First-principles data

Ni4Ru3FeTi4Mg4 in No. 215
functional: PET-OMat-S (machine-learned potential)
shear modulus (Hill average): 66.61 GPa
Young's modulus (Hill average): 172.4 GPa
elastic constant C11: 214.8 GPa
elastic constant C12: 102.2 GPa
elastic constant C44: 74.51 GPa
Poisson's ratio (Hill average): 0.294

AuPtBa4 in No. 12
functional: MACE-MPA-0 (machine-learned potential)
shear modulus (Hill average): 6.33 GPa
Young's modulus (Hill average): 15.69 GPa
Poisson's ratio (Hill average): 0.240
longitudinal speed of sound in a polycrystal: 1.871 km/s
transverse speed of sound in a polycrystal: 1.095 km/s
elastic Debye temperature: 98.54 K

Lu2Ba2O5 in No. 123, 20 GPa
functional: PBEsol
shear modulus (Hill average): 53.32 GPa
Young's modulus (Hill average): 145.3 GPa
elastic constant C11: 309.0 GPa
elastic constant C12: 218.8 GPa
elastic constant C13: 121.2 GPa

Ni2ZrLaGe2 in No. 164
functional: MACE-MPA-0 (machine-learned potential)
shear modulus (Hill average): 53.42 GPa
Young's modulus (Hill average): 136.3 GPa
elastic constant C11: 206.6 GPa
elastic constant C12: 72.02 GPa
elastic constant C13: 57.60 GPa
elastic constant C33: 141.9 GPa

Ta5Mo in P-3m1
functional: MACE-MPA-0 (machine-learned potential)
shear modulus (Hill average): 44.75 GPa
Young's modulus (Hill average): 125.7 GPa
elastic constant C11: 270.4 GPa
elastic constant C12: 186.5 GPa
elastic constant C13: 196.0 GPa
elastic constant C33: 272.6 GPa

SnCu4Pd in No. 216
functional: MACE-MPA-0 (machine-learned potential)
shear modulus (Hill average): 33.46 GPa
Young's modulus (Hill average): 90.85 GPa
elastic constant C11: 145.4 GPa
elastic constant C12: 87.08 GPa
elastic constant C44: 36.68 GPa
Poisson's ratio (Hill average): 0.358

Pt3Fe3V2 in No. 47
functional: MACE-MPA-0 (machine-learned potential)
shear modulus (Hill average): 106.0 GPa
Young's modulus (Hill average): 271.4 GPa
Poisson's ratio (Hill average): 0.280
longitudinal speed of sound in a polycrystal: 5.128 km/s
transverse speed of sound in a polycrystal: 2.835 km/s
elastic Debye temperature: 395.4 K

MgPd4Zn2Ga in Amm2
functional: PET-OMat-S (machine-learned potential)
shear modulus (Hill average): 41.42 GPa
Young's modulus (Hill average): 112.1 GPa
highest zone-centre vibration of the computed cell: 284.1 cm⁻¹
energy relative to the P4/mmm order: 3.630 meV/atom
Poisson's ratio (Hill average): 0.353
longitudinal speed of sound in a polycrystal: 4.486 km/s

PdPt5Ti4 in No. 123
functional: PET-MAD-S 1.6 (machine-learned potential)
shear modulus (Hill average): 62.86 GPa
Young's modulus (Hill average): 168.7 GPa
elastic constant C11: 223.7 GPa
elastic constant C12: 137.3 GPa
elastic constant C13: 152.8 GPa
elastic constant C33: 291.4 GPa

PtUSb in No. 194
functional: r2SCAN
remark: doubtful
shear modulus (Hill average): 21.54 GPa
Young's modulus (Hill average): 61.08 GPa
elastic constant C11: 161.6 GPa
elastic constant C12: 152.9 GPa
elastic constant C13: 80.93 GPa
elastic constant C33: 173.7 GPa

MgScCsF6 in No. 149
functional: SevenNet-0 (machine-learned potential)
shear modulus (Hill average): 11.93 GPa
Young's modulus (Hill average): 31.30 GPa
elastic constant C11: 64.13 GPa
elastic constant C12: 32.40 GPa
elastic constant C13: 15.02 GPa
elastic constant C33: 27.70 GPa

L12 Cu3Ag in No. 221
functional: EAM (force field)
shear modulus (Hill average): 20.07 GPa
Young's modulus (Hill average): 56.66 GPa
elastic constant C11: 116.1 GPa
elastic constant C12: 102.9 GPa
elastic constant C44: 40.37 GPa
Poisson's ratio (Hill average): 0.412

wurtzite MgS in No. 186, B4-type starting model
functional: PBEsol
shear modulus (Hill average): 17.81 GPa
Young's modulus (Hill average): 48.48 GPa
elastic constant C11: 85.10 GPa
elastic constant C12: 50.48 GPa
elastic constant C13: 44.08 GPa

Mg5Cd2S7 in No. 160
functional: MACE-MPA-0 (machine-learned potential)
shear modulus (Hill average): 17.81 GPa
Young's modulus (Hill average): 48.22 GPa
elastic constant C11: 85.64 GPa
elastic constant C12: 43.42 GPa
elastic constant C13: 36.54 GPa
elastic constant C33: 89.87 GPa

ZrSn2S6 in P-3m1, on the lattice of ZrSn2Se6
functional: r2SCAN+D3(BJ)
shear modulus (Hill average): 14.25 GPa
Young's modulus (Hill average): 32.07 GPa
elastic constant C11: 94.97 GPa
elastic constant C12: 18.23 GPa
elastic constant C13: -1.32 GPa

In3PAs2 in No. 119
functional: r2SCAN
shear modulus (Hill average): 30.76 GPa
Young's modulus (Hill average): 79.01 GPa
elastic constant C11: 109.0 GPa
elastic constant C12: 26.59 GPa
elastic constant C13: 47.75 GPa